C14 CeOs2 (#194) was studied in r2SCAN, where its permittivity at 633 nm (ε1) equals 0.29 and its permittivity at 633 nm (ε2) equals 34. Within r2SCAN, Au1 Co2 Sn4 (#166) is found to have a permittivity at 633 nm (ε1) of 6.0 and a permittivity at 633 nm (ε2) of 21. Ba3 Ge4 Ir4 (#217) was studied in r2SCAN, where its permittivity at 633 nm (ε1) equals 5.6 and its permittivity at 633 nm (ε2) equals 14. Within r2SCAN, Au1 Se3 Y4 (#65) is found to have a permittivity at 633 nm (ε1) of 1.5 and a permittivity at 633 nm (ε2) of 8.1. Within r2SCAN, N2 Sc3 Sn2 Zr1 (#156) is found to have a permittivity at 633 nm (ε1) of 1.9 and a permittivity at 633 nm (ε2) of 17. Hf1 Mo3 (#71) was studied in r2SCAN, where its permittivity at 633 nm (ε1) equals -5.3 and its permittivity at 633 nm (ε2) equals 33. Within r2SCAN, YNi2Ga3 (P6/mmm) is found to have a permittivity at 633 nm (ε1) of -2.5 and a permittivity at 633 nm (ε2) of 14. Within r²SCAN+rVV10, La4BiSb2As (P2/m) is found to have a permittivity at 633 nm (ε1) of 8.4 and a permittivity at 633 nm (ε2) of 8.6. Rh4 Ti3 Zn1 (#166) was studied in r2SCAN, where its permittivity at 633 nm (ε1) equals 12 and its permittivity at 633 nm (ε2) equals 19. Within r2SCAN, NbRuRhZn (F-43m) is found to have a permittivity at 633 nm (ε1) of 17 and a permittivity at 633 nm (ε2) of 29. Au1 Ba2 In5 (#63) was studied in r2SCAN, where its permittivity at 633 nm (ε1) equals -3.5 and its permittivity at 633 nm (ε2) equals 22. Al6 Au3 La2 (#189) was studied in r2SCAN, where its permittivity at 633 nm (ε1) equals 6.0 and its permittivity at 633 nm (ε2) equals 16. Within r2SCAN, Sn4 Sr1 (#74) is found to have a permittivity at 633 nm (ε1) of -19 and a permittivity at 633 nm (ε2) of 23. Within r2SCAN, Pd6Au5Al (Cmmm) is found to have a permittivity at 633 nm (ε1) of -8.4 and a permittivity at 633 nm (ε2) of 18. Within r2SCAN, Pt1 Rh1 (#166) is found to have a permittivity at 633 nm (ε1) of -34 and a permittivity at 633 nm (ε2) of 25. RhZnSn4 (I4/mcm) was studied in r2SCAN, where its permittivity at 633 nm (ε1) equals -0.94 and its permittivity at 633 nm (ε2) equals 30.